Simulation summary

Formula  Symmetry  Case  Functional  Remark  Result
baddeleyite-type titanium dioxide  -  -0.8% equibiaxial strain in (001)  GGA-PBEsol  -  first-shell O bond distance (max.) 2.158 Å; lattice strain perpendicular to the (001) planes 0.638 %
ordered Ga0.5Al1.5O3  Cm  +0.75% equibiaxial strain in (001)  GGA-PBEsol  -  first-shell O bond distance (max.) 2.071 Å; lattice strain perpendicular to the (001) planes -0.406 %
TiPO4  Cmcm  +1% biaxial strain in the (010) plane  GGA-PBEsol  -  first-shell O bond distance (max.) 1.582 Å; lattice strain perpendicular to the (010) planes -0.870 %
ordered Ge0.75Si0.25O2  Cmmm  -  GGA-PBE  -  first-shell O bond distance (max.) 1.951 Å
SiO2  P1  +2% biaxial strain in the (001) plane  GGA-PBEsol  -  first-shell O bond distance (max.) 1.650 Å; lattice strain perpendicular to the (001) planes -1.962 %
fergusonite yttrium niobate  -  uniaxially strained by -0.8% along [100]  GGA-PBEsol  -  first-shell O bond distance (max.) 1.934 Å; ⟨ε⊥⟩ 0.277 %
Hf2NbVO8  Cmm2  -  GGA-PBEsol  -  first-shell O bond distance (max.) 2.111 Å
TiGeO4  Cmmm  +0.5% equibiaxial strain in (010)  GGA-PBEsol  -  first-shell O bond distance (max.) 1.985 Å; lattice strain perpendicular to the (010) planes -0.135 %
HfZrTi2O8  C222  +2% uniaxial strain along [010]  GGA-PBEsol  -  first-shell O bond distance (max.) 2.179 Å; ⟨ε⊥⟩ -0.625 %
ordered Sr0.5Ca0.5RuO3  Amm2  uniaxially strained by -1% along [010]  GGA-PBEsol  -  first-shell O bond distance (max.) 2.020 Å; ⟨ε⊥⟩ 0.246 %
bayerite H3AlO3  P21/c  -2% biaxial strain in the (100) plane  PBE+D3(BJ)  -  first-shell O bond distance (max.) 0.991 Å; lattice strain perpendicular to the (100) planes 0.210 %
ordered Ta1.5Nb0.5O5  Pm  at p = 5 GPa  GGA-PBEsol  -  first-shell O bond distance (max.) 2.192 Å; ΔV/V0 -2.295 %
M'-YTaO4  P2/c  -1.5% biaxial strain in the (100) plane  GGA-PBEsol  -  first-shell O bond distance (max.) 1.975 Å; lattice strain perpendicular to the (100) planes 1.015 %
Ru3IrO8  Cmmm  +1% biaxial strain in the (010) plane  r²SCAN  doubtful  first-shell O bond distance (max.) 2.009 Å
silver lanthanum tungstate  C2/m  -1% equibiaxial strain in (001)  GGA-PBEsol  -  first-shell O bond distance (max.) 2.118 Å; lattice strain perpendicular to the (001) planes 1.015 %
ordered Hf0.75Zr0.25O2  Pmm2  -1.6% equibiaxial strain in (100)  GGA-PBEsol  -  first-shell O bond distance (max.) 2.090 Å; lattice strain perpendicular to the (100) planes 1.293 %